DFT results

When a P dopant on an O site (P_{O}) (5-fold site) in Ca2O4Zr (No. 55) (1 out of 16) is calculated with r²SCAN+rVV10 (remark: doubtful: it includes the strain energy of another functional's geometry), the substitution energy E_sub is 8.11 eV. When Pb2Pt3Zn (No. 63) is calculated with r²SCAN, the density of states within about 0.4 eV of the Fermi energy is 0.350 states/eV per atom, the Hill shear modulus is 31.35 GPa, the Young's modulus (Voigt–Reuss–Hill average) is 86.03 GPa, the Poisson's ratio (Voigt–Reuss–Hill average) is 0.372, the polycrystalline longitudinal elastic wave velocity vl is 3.240 km s⁻¹ and the transverse sound velocity vt of the polycrystalline aggregate is 1.462 km s⁻¹.